Simulation summary

Q: What does harmonic transition-state theory on RPBE//rev-vdW-DF2 give for the reaction Ru(chd)(CO)3* + O* → Ru(cyclo[CH2CHCHCHCHCH])(CO)3* + OH* on Ru(0001) (chd: 1,3-cyclohexadiene)?
A: The log10 of the forward reaction rate per site in s⁻¹ at unit coverages and 200 °C is -6.4, the log10 of the forward reaction rate per site in s⁻¹ at unit coverages and 300 °C is -3.0, the log10 of the forward reaction rate per site in s⁻¹ at unit coverages and 400 °C is -0.7 and the log10 of the reverse reaction rate per site in s⁻¹ at unit coverages and 300 °C is 1.0.

Q: What does harmonic transition-state theory on RPBE//rev-vdW-DF2 give for the loss of one H atom from adsorbed CH2CH(C)O to the Mo(111) surface, leaving CHCH(C)O* and H*?
A: The log10 of the rate constant of the forward reaction in s⁻¹ at 200 °C is 6.9, the log10 of the rate constant of the forward reaction in s⁻¹ at 300 °C is 7.9, the log10 of the rate constant of the forward reaction in s⁻¹ at 400 °C is 8.6 and the log10 of the reverse reaction rate per site in s⁻¹ at unit coverages and 300 °C is 3.5.

Task: estimate the harmonic transition-state theory on r2SCAN+rVV10//rev-vdW-DF2 result for decomposition of adsorbed Rh(CH3)Cl2 to adsorbed RhCl2 and adsorbed CH3 on the Rh(111) surface (remark: the same calculation in rev-vdW-DF2 missed its lab check on barriers; the slab's lower magnetic state isn't used).
Answer: log10 of the rate constant of the forward reaction in s⁻¹ at 200 °C 8.8, log10 of the rate constant of the forward reaction in s⁻¹ at 300 °C 9.4, log10 of the rate constant of the forward reaction in s⁻¹ at 400 °C 9.7 and log10 of the reverse reaction rate per site in s⁻¹ at unit coverages and 300 °C 7.6

Task: estimate the harmonic transition-state theory on rev-vdW-DF2 result for the elementary step (CH3)2NNH2* → N(CH3)2* + NH2* on Ir(111) at an F precoverage of 9.7 nm⁻² (lateral cell area: 1.03 nm²) (remark: this method missed its lab check on clean surfaces' barriers; the barrier may be too low, as DFT didn't follow the whole path).
Answer: log10 of the rate constant of the forward reaction in s⁻¹ at 200 °C 5.7, log10 of the rate constant of the forward reaction in s⁻¹ at 300 °C 7.1, log10 of the rate constant of the forward reaction in s⁻¹ at 400 °C 8.1 and log10 of the reverse reaction rate per site in s⁻¹ at unit coverages and 300 °C 2.3